- amorphous HfO$_2$ with 6.7 OH per 100 Å² of surface, reaction O-[C2H6ClSi]* + HfCl4 → O-HfCl3* + [C2H6ClSi]Cl at a full inhibitor layer of dichlorodimethylsilane (bound by SiMe2Cl2 + H* → SiC2H6Cl* + HCl; 3.3 per nm²), less one molecule per cell,, 1.19 nm² cell, gas at 10 Pa: transition-state theory on r2SCAN+rVV10 (remark: not checked against measurements; an unconfirmed saddle; one patch of a glass that a learned potential made; other bonds change too; with estimated vibrations) log10 of the net rate per site in s⁻¹, ignoring competing reactions (150 °C) -10.5, log10 of the net rate per site in s⁻¹, ignoring competing reactions (250 °C) -8.2, log10 of the net rate per site in s⁻¹, ignoring competing reactions (350 °C) -7.0